Q: What does ensemble Monte Carlo (on r2SCAN's valleys corrected by HSE06) give for c-boron arsenide (remark: with couplings borrowed from higher states)?
A: The drift velocity of electrons in an electric field of 100 kV/cm is 1.02 10⁷ cm/s.

Task: estimate the ensemble Monte Carlo (on r2SCAN's valleys corrected by HSE06) result for Li2TiN2 (P-3m1) (remark: with imaginary phonons left out).
Answer: drift velocity of electrons in an electric field of 100 kV/cm 0.54 10⁷ cm/s

Task: estimate the ensemble Monte Carlo (on r2SCAN's valleys corrected by HSE06) result for magnesium scandium sulfide thiospinel.
Answer: drift velocity of electrons in an electric field of 100 kV/cm 0.56 10⁷ cm/s

Q: What does ensemble Monte Carlo (on r2SCAN's valleys corrected by HSE06) give for chalcopyrite copper aluminum disulfide (I-42d)?
A: The drift velocity of electrons in an electric field of 100 kV/cm is 1.18 10⁷ cm/s.

Task: estimate the ensemble Monte Carlo (on r2SCAN's valleys corrected by HSE06) result for B3 magnesium selenide.
Answer: drift velocity of electrons in an electric field of 100 kV/cm 1.73 10⁷ cm/s